Computed values

Compound  Symmetry  Case  Theory  Remark  Result
monoclinic (P21/c) HfO2 with La on 3.12% and Y on 3.12% of cation sites and compensating vacancies on 1.56% of O sites  -  stress-free, one quasi-random Hf30LaYO63 cell  DFT (PBEsol)  not checked against measurements  computed Eg (counting any defect levels) 3.53 eV
bilayer of MoSiGeN4 (N-Ge-N-Mo-N-Si-N from the bottom) on MoSi2N4 in AbBcBbA CaAbAaC stacking  -  sites lettered from the bottom, anions in capitals, strained to a common lattice  HSE06 on r²SCAN+rVV10 geometries  not checked against measurements  computed Eg 1.65 eV
Mg- and Ta-codoped o-Hf0.5Zr0.5O2 (Pca2₁), Mg at 3.12% and Ta at 6.25% of the cation sublattice  -  stress-free, one quasi-random Zr15Hf14Ta2MgO64 cell  DFT-LDA  not checked against measurements  computed Eg (counting any defect levels) 3.65 eV
perovskite-type RbNbO3  Amm2  -  HSE06 on r²SCAN+rVV10 geometries  the perovskite cell is probably only metastable; one mode may be slightly unstable  computed Eg 3.61 eV
Y- and V-codoped o-HfO2 (Pca2₁), Y at 3.12% and V at 3.12% of the cation sublattice  -  stress-free, one quasi-random Hf30YVO64 cell, uniform polarization reversal with oxygen crossing the cation planes, through Pbcm  HSE06 on r²SCAN+rVV10 geometries  -  computed Eg (at the transition state) 3.11 eV
periodic (110) heterostructure of alternating SrTiO3 and SrZrO3 perovskite layers  -  3 and 1 cation planes in turn, stress-free, space group P21  DD-PBE0 on r²SCAN+rVV10 geometries  not checked against measurements  computed Eg 3.93 eV
MoSe2, 5 layers, stacking AbA BcB AbA BcB CaC  -  sites lettered from the bottom, anions in capitals  rev-vdW-DF2  not checked against measurements  computed Eg 0.91 eV
antipolar Pbca phase of ZrO2 with La and Ta substituted on 6.25% and 6.25% of the cation sites, respectively  -  clamped to the polar phase's (001) plane at -2% biaxial strain, in its own lowest orientation, one quasi-random Zr28La2Ta2O64 cell  r2SCAN meta-GGA  not checked against measurements  computed Eg (counting any defect levels) 3.95 eV
Sc- and P-codoped o-HfO2 (Pca2₁), Sc at 6.25% and P at 6.25% of the cation sublattice  -  stress-free, one quasi-random Hf28Sc2P2O64 cell  HSE06 on r²SCAN+rVV10 geometries  not checked against measurements  computed Eg (counting any defect levels) 5.93 eV
antipolar ZrO2, orthorhombic, SG 61 (Pbca)  -  clamped to the polar phase's (011) plane at +1% biaxial strain, in its own lowest orientation  DFT-LDA  not checked against measurements  computed Eg 3.81 eV
polar orthorhombic (Pca21) Hf0.75Zr0.25O2 with Gd on 6.25% of the cation sites and compensating vacancies on 1.56% of the O sites  -  stress-free, one quasi-random Hf23Zr7Gd2O63 cell, uniform polarization reversal with the polar and spacer layers swapping roles  HSE06 on r²SCAN+rVV10 geometries  4f levels left out  computed Eg (at the transition state) 5.35 eV
P21/c monoclinic phase of ZrO2 with Tb dopants at 18.8% of cation sites and charge-neutralizing O vacancies at 4.69% of sites  -  stress-free, one quasi-random Zr26Tb6O61 cell  HSE06 hybrid DFT  not checked against measurements; 4f levels left out  computed Eg (counting any defect levels) 5.24 eV
perovskite SrHfO3 with 1 Na for Sr and 1 F for O in 8 formula units  -  lowest arrangement found, stress-free, space group Pm  DFT (PBEsol)  not checked against measurements  computed Eg 4.22 eV
bilayer of H-MoSTe (S-Mo-Te from the bottom) on H-MoSTe (Te-Mo-S from the bottom) in AbA CbC stacking  -  sites lettered from the bottom, anions in capitals  rev-vdW-DF2 with spin-orbit coupling  not checked against measurements  computed Eg 0.17 eV
zinc blende AlN co-doped with 12.5% Be and 12.5% Ti on the cation sites  -  stress-free, one quasi-random Al36Be6Ti6N48 cell  DFT-LDA  the same calculation in HSE06 missed its lab check  computed Eg (counting any defect levels) 2.16 eV
antipolar Pbca phase of Hf0.5Zr0.5O2 with Sc and Mo substituted on 12.5% and 6.25% of the cation sites, respectively  -  stress-free, one quasi-random Hf13Zr13Sc4Mo2O64 cell  r2SCAN meta-GGA  not checked against measurements  computed Eg (counting any defect levels) 2.08 eV
antipolar Pbca phase of ZrO2 with Al and V substituted on 3.12% and 3.12% of the cation sites, respectively  -  stress-free, one quasi-random Zr30AlVO64 cell  DFT-LDA  not checked against measurements  computed Eg (counting any defect levels) 1.83 eV
polar orthorhombic (Pca21) Hf0.5Zr0.5O2 with Er on 6.25% of the cation sites and compensating vacancies on 1.56% of the O sites  -  clamped to the polar phase's (111) plane at 0% biaxial strain, in its own lowest orientation, one quasi-random Hf15Zr15Er2O63 cell  DFT-LDA  not checked against measurements; 4f levels left out  computed Eg (counting any defect levels) 3.35 eV
Ca-Zr co-doped h-BN-like AlN (16.7% Ca, 16.7% Zr of cation sites), constrained to be planar  -  clamped to the wurtzite phase's (0001) plane at 0% biaxial strain, one quasi-random Al32Ca8Zr8N48 cell  HSE06 on r²SCAN+rVV10 geometries  this method missed its lab check  computed Eg (counting any defect levels) 1.71 eV
Y- and H-doped o-Hf0.5Zr0.5O2 (Pca2₁), Y on 3.12% of cation sites and H on 1.56% of anion sites  -  stress-free, one quasi-random Zr16Hf15YO63H cell, lowest unconstrained path found for polarization reversal in 32 formula units  HSE06 on r²SCAN+rVV10 geometries  -  computed Eg (at the transition state) 5.82 eV
silicon-doped, cation-deficient Al0.75Sc0.25N, hexagonal BN-like polymorph with planarity enforced, 6.25% dopant and 2.08% compensating vacancies on cation sites  -  clamped to the wurtzite phase's (0001) plane at +3% biaxial strain, one quasi-random Al32Sc12Si3N48 cell  HSE06 on r²SCAN+rVV10 geometries  this method missed its lab check  computed Eg (counting any defect levels) 3.07 eV
polar orthorhombic (Pca21) Hf0.5Zr0.5O2 with Sn on 6.25% of the cation sites  -  (001) film at 0% biaxial strain, one quasi-random Hf15Zr15Sn2O64 cell, uniform polarization reversal through the tetragonal structure  HSE06 on r²SCAN+rVV10 geometries  -  computed Eg (at the transition state) 5.71 eV
scandium-doped, cation-deficient Zn0.67Mg0.33O, hexagonal BN-like polymorph with planarity enforced, 8.33% dopant and 4.17% compensating vacancies on cation sites  -  stress-free, one quasi-random Zn26Mg16Sc4O48 cell  DFT (PBEsol)  the same calculation in HSE06 missed its lab check  computed Eg (counting any defect levels) 1.69 eV
Sr- and W-codoped o-ZrO2 (Pca2₁), Sr at 6.25% and W at 6.25% of the cation sublattice  -  stress-free, one quasi-random Zr28Sr2W2O64 cell  HSE06 hybrid DFT  not checked against measurements  computed Eg (counting any defect levels) 4.25 eV
Na-In co-doped wurtzite ZnO with 16.7% Na and 16.7% In on the cation sites  -  stress-free, one quasi-random Zn32Na8In8O48 cell  DFT-LDA  the same calculation in HSE06 missed its lab check  computed Eg (counting any defect levels) 0.12 eV
Ce-doped polar orthorhombic HfO2 (Pca2₁) with Ce on 12.5% of cation sites  -  (001) film at -2% biaxial strain, one quasi-random Hf28Ce4O64 cell, uniform polarization reversal with the polar and spacer layers swapping roles  HSE06 on r²SCAN+rVV10 geometries  -  computed Eg (at the transition state) 4.14 eV
periodic (110) heterostructure of alternating SrTiO3 and SrHfO3 perovskite layers  -  3 and 1 cation planes in turn, stress-free, space group P21  DD-PBE0 on r²SCAN+rVV10 geometries  not checked against measurements  computed Eg 3.97 eV
rutile-type TiO2 with 2 Y and 1 Mo substituted on the Ti sublattice per 16-formula-unit cell  -  lowest arrangement found, stress-free, space group P1  HSE06 on r²SCAN+rVV10 geometries  not checked against measurements; the rutile cell is partly reconstructed; the rutile cell can't hold a distortion that may lower it  computed Eg 3.08 eV
Pbcn-phase HfO2 with Ti substituting 12.5% of the cations  -  clamped to the polar phase's (111) plane at +2% biaxial strain, in its own lowest orientation, one quasi-random Hf28Ti4O64 cell  r²SCAN+rVV10  not checked against measurements  computed Eg (counting any defect levels) 3.72 eV
Mg-doped rocksalt ZnS with 41.7% of the cation sites substituted  -  stress-free, one quasi-random Zn28Mg20S48 cell  DFT-LDA  the same calculation in HSE06 missed its lab check  computed Eg (counting any defect levels) 0.50 eV
antipolar orthorhombic (Pbca) HfO2 with Gd on 12.5% of the cation sites and compensating vacancies on 3.12% of the O sites  -  clamped to the polar phase's (111) plane at +2% biaxial strain, in its own lowest orientation, one quasi-random Hf28Gd4O62 cell  HSE06 on r²SCAN+rVV10 geometries  not checked against measurements; 4f levels left out  computed Eg (counting any defect levels) 5.64 eV
TiO2:In,Cl (α-PbO2 structure, 1 In_Ti and 1 Cl_O per cell of 16 f.u.)  -  lowest arrangement found, stress-free, space group P1  HSE06 on r²SCAN+rVV10 geometries  not checked against measurements; the α-PbO2-type cell's phonons weren't tested  computed Eg 4.14 eV